Computed values

* AlB2N2P(100) surface [I-4m2, #119], 5.9 Å slab: HISS (remark: doubtful: the cells may differ in a second way, such as a distortion that only some of them made, so their differences needn't come from the stated change) ionization energy 5.5 eV
* RbBS3(001) surface [P2_1/c, #14], 11.2 Å slab: PBEsol ionization energy 4.9 eV
* AlIn4P2Sb3(010) surface [Cm, #8], 4.4 Å slab: EV93 ionization energy 4.8 eV
* barium zinc oxide (BaZnO2) [Pna2_1, #33], (010) facet, 11.0 Å slab: r2SCAN ionization energy 3.8 eV
* scandium indium aluminum nitride (Sc2InAlN4) [P4mm, #99], (110) facet, 11.1 Å slab: r2SCAN ionization energy 4.0 eV
* Sr2CuP2O8 [C2/m], (001) surface, 18.8 Å film: r2SCAN (remark: not the ground state) ionization energy 5.9 eV
* In4S3Se3(100) surface [C2, #5], 14.7 Å slab: TM ionization energy 5.9 eV
* barium zinc chloride (BaZnCl4) [Pbcn, #60], (001) facet, 6.8 Å slab: PBEsol ionization energy 7.8 eV
* cadmium manganese bromide (CdMn2Br6), neutral Cd vacancy (V_Cd) in a sheet, supercell size: 36 atoms: HSE06 ionization energy 7.0 eV
* Sn2TeS6 [P-31m], sheet, 1 layer: revTPSS ionization energy 6.1 eV
* cesium rubidium fluoride (CsRb4F5) [C2/m, #12], (010) facet, 4.0 Å slab: HSE06 ionization energy 6.8 eV
* magnesium zinc nitride (Mg2ZnN2) [C2/m, #12], (100) facet, 13.9 Å slab: HSE06 ionization energy 4.8 eV
* Ga4N3P, (11-20) film, about 8 Å thick (on the ordered crystal's own axes), with Sb for the outermost P: HSE06 ionization energy 5.1 eV
* barium zinc selenide (BaZnSe2) [Pnma, #62], (001) facet, 22.8 Å slab: HSE06 ionization energy 5.6 eV
* cesium zinc indium phosphide (CsZnInP2) [C2/m, #12], (010) facet, 6.2 Å slab: PBEsol ionization energy 3.7 eV
* B4P3As [P3m1], (11-20) surface, 6.5 Å film: r2SCAN ionization energy 5.8 eV
* BSe [P-3m1, #164], two-dimensional (2D) nanosheet, 3 layers thick: LDA ionization energy 5.0 eV
* Pb4CdS5 [I4/m], (100) surface, 9.2 Å film: HISS ionization energy 5.1 eV
* HgAg2GeTe4(100) surface [I-42m, #121], 12.7 Å slab: PBEsol ionization energy 5.4 eV
* cesium rubidium cadmium phosphide (CsRbCd2P2) [P-3m1, #164], (11-20) facet, 4.4 Å slab: PBEsol ionization energy 2.3 eV
* TlSe-type InKS2(100) surface, 15.4 Å slab: LDA ionization energy 6.2 eV
* KGeO6I(11-20) surface [P312, #149], 7.6 Å slab: TM ionization energy 6.5 eV
* vanadium tin sulfide (VSnS4) [C2/m, #12], two-dimensional (2D) nanosheet, 1L nanosheet: HISS ionization energy 6.8 eV
* manganese platinum selenide (MnPt2Se6), neutral Pt vacancy (V_Pt) in a sheet, supercell size: 27 atoms: HSE06 (remark: doubtful) ionization energy 5.6 eV